DFT results

Q: What does B3LYP-D4/C-PCM with 12 explicit outer waters give for aqueous [WO2Cl(OH)2(H2O)]⁻ (octahedral, singlet)?
A: The mean distance from tungsten to the coordinated chlorine atoms is 2.843 Å, the average W–O(oxo) bond length is 1.754 Å, the mean W–OH bond distance is 1.915 Å, the W–water bond distance (avg.) is 2.269 Å, the count of donated hydrogen bonds to outer-sphere water is 4 and the number of hydrogen bonds donated to the solute by outer-shell water molecules is 9.